Calculated properties

orthorhombic CaBi2SnO8 (Cmmm, No. 65) | r²SCAN | average phonon frequency ⟨ω⟩: 332 cm-1 | first-moment Debye temperature: 637 K | largest phonon band gap: 41 cm-1 | phonon zero-point energy E_ZP: 61.8 meV/atom | isochoric specific heat capacity (298 K): 0.334 J g⁻¹ K⁻¹